First-principles data

## ordered GaTe$_{0.5}$Se$_{0.5}$ (P-6m2), Bi on the Te site, sublattice concentration 1/8
LDA results
calculated energy of the lowest unoccupied state relative to the highest occupied state: 0.000 eV